First-principles data

HfTaSe2Te2 (space group No. 10)
functional: LDA
formation enthalpy: -0.81 eV/atom

ordered Sn0.5Ge0.4Si0.1 (space group No. 160)
functional: PBEsol
electronic DOS in a window of about ±0.2 eV centered on the Fermi energy: 0.155 states/eV per atom

Zr2HfNbSe8 (space group No. 12)
functional: vdW-DF
calculated energy band gap: 0.00 eV

Zr3C (space group C2/m)
functional: r2SCAN
a-axis lattice constant: 5.665 angstrom
length of lattice vector b: 10.10 angstrom
lattice constant c: 3.350 angstrom
theoretical density: 6.139 g/cm^3
mean nearest-neighbour (NN) spacing: 2.287 angstrom
mean nearest-neighbour (NN) distance of zirconium for a coordination number of 2: 2.288 angstrom

Na2AgAuSe2 (space group No. 187)
functional: PBEsol
remark: without LO-TO splitting
highest-frequency Γ mode without LO–TO splitting: 184 cm⁻¹

Ba3PbZr2O9 (space group No. 164)
functional: r2SCAN
remark: doubtful
harmonic mean of the directional hole effective masses: 1.258 m₀

Hg2Zn4S3Se3 (space group P3m1), +2% uniaxial strain along [0001], other dimensions held
functional: PBEsol
remark: without LO-TO splitting
highest-frequency Γ mode without LO–TO splitting: 315 cm⁻¹

ordered CdSe0.5Te0.5 (space group No. 160), [0001] axis strained by +2%, remaining dimensions unchanged
functional: r2SCAN+rVV10
calculated smallest direct gap: 0.508 eV

MnPb2 (space group No. 140)
functional: MACE-MPA-0 (machine-learned potential)
V/N: 24.5 Å³ per atom

Hf2ZrVN4 (space group No. 47)
functional: PBEsol
V/N: 10.9 Å³ per atom

TiPtS2Se2 (space group No. 12)
functional: r2SCAN
remark: doubtful: it includes the strain energy of another functional's geometry
formation enthalpy: -0.84 eV/atom

Mo4S2Se5Te (space group P3m1), on the lattice of Ti4S2Se5Te
functional: r2SCAN+rVV10
electronic DOS in a window of about ±0.4 eV centered on the Fermi energy: 0.638 states/eV per atom